short-circuited metal-ferroelectric-metal capacitor of P4mm BaTiO₃(001) with SrO-terminated SrRuO₃(001) as the metal, 17 cation planes thick, ending in TiO2, cubic perovskite SrRuO3 strained to fit the film, abrupt single-domain model
functional: LDA on r2SCAN+rVV10 geometries
remark: the same calculation in r2SCAN+rVV10 missed its lab check; a band edge may be pinned at the Fermi level; includes any change in the interface's bonding
switching-induced shift of the electron injection barrier (P away from minus toward the electrode): 0.64 eV